First-principles data

hexagonal close-packed Ru(10-10) coated with a thin melt-quenched SiC film, layer of 43 atoms per nm², mean of 2 samples, cut with its top layer 0.78 Å above the next, 92 Å² surface cell; r²SCAN (remark: not checked against measurements; a learned potential made the layer); k∥-conserving fraction of electron reflection 0.48; R_inter (fraction of electrons reflected into another band) 0.54
L1_2-type Al3Li(111) slab with one Cl atom adsorbed in each surface supercell, 111 Å² surface cell; r²SCAN (remark: not checked against measurements); k∥-conserving fraction of electron reflection 0.85; R_inter (fraction of electrons reflected into another band) 0.38
(10-10) surface of hexagonal close-packed ruthenium with one adsorbed aluminum atom per surface cell, cut with its top layer 0.78 Å above the next, 92 Å² surface cell; r²SCAN (remark: not checked against measurements); k∥-conserving fraction of electron reflection 0.71; R_inter (fraction of electrons reflected into another band) 0.55
Si-terminated fluorite-structure CoSi2(111) with 8.2 × 10¹⁴ F atoms/cm², randomly deposited and then annealed, mean of 2 samples, cut with its top layer 0.77 Å above the next (Co) layer, 147 Å² surface cell; r²SCAN (remark: not checked against measurements); k∥-conserving fraction of electron reflection 0.60; R_inter (fraction of electrons reflected into another band) 0.49
Ta adatom on bcc Mo(110), one per surface cell, 112 Å² surface cell; r²SCAN (remark: not checked against measurements); k∥-conserving fraction of electron reflection 0.63; R_inter (fraction of electrons reflected into another band) 0.25
Si-terminated fluorite CoSi2(111) under a thin melt-quenched Ru layer, layer of 30 atoms per nm², mean of 2 samples, cut with its top layer 0.77 Å above the next (Co) layer, 147 Å² surface cell; r²SCAN (remark: not checked against measurements; a learned potential made the layer; so thin a layer can crystallize, which makes the result depend on the cell); k∥-conserving fraction of electron reflection 0.47; R_inter (fraction of electrons reflected into another band) 0.51
fcc Al(111) with one surface Al vacancy per cell, 111 Å² surface cell; r²SCAN (remark: not checked against measurements); k∥-conserving fraction of electron reflection 0.73; R_inter (fraction of electrons reflected into another band) 0.05
bare MnP-type PdSi(010) with an atomically flat surface, 137 Å² surface cell; r²SCAN (remark: not checked against measurements); k∥-conserving fraction of electron reflection 1; R_inter (fraction of electrons reflected into another band) 0.31
hexagonal close-packed Ru(10-10) coated with a thin melt-quenched Si3N4 film, layer of 46 atoms per nm², mean of 2 samples, cut with its top layer 0.78 Å above the next, 92 Å² surface cell; r²SCAN (remark: not checked against measurements; a learned potential made the layer); k∥-conserving fraction of electron reflection 0.35; R_inter (fraction of electrons reflected into another band) 0.60
D022 Al3Hf(112) with 16.4 O atoms per nm², deposited at random and annealed, mean of 2 samples, 116 Å² surface cell; r²SCAN (remark: not checked against measurements); k∥-conserving fraction of electron reflection 0.41; R_inter (fraction of electrons reflected into another band) 0.34
NiSi(010) surface, MnP prototype, beneath a thin TaN film quenched from the melt, layer of 44 atoms per nm², mean of 2 samples, 114 Å² surface cell; r²SCAN (remark: not checked against measurements; a learned potential made the layer); k∥-conserving fraction of electron reflection 0.33; R_inter (fraction of electrons reflected into another band) 0.63
PdSi(010) surface, MnP prototype, beneath a thin Al2O3 film quenched from the melt, layer of 51 atoms per nm², mean of 2 samples, 137 Å² surface cell; r²SCAN (remark: not checked against measurements; a learned potential made the layer); k∥-conserving fraction of electron reflection 0.44; R_inter (fraction of electrons reflected into another band) 0.57